Calculated properties

[AM05] In2PAs [Pca21] (remark: doubtful: it includes the strain energy of another functional's geometry): ΔH_f = -0.11 eV/atom
[HSE06+D3] GaS2 [P-1]: electron effective mass = 0.42 m₀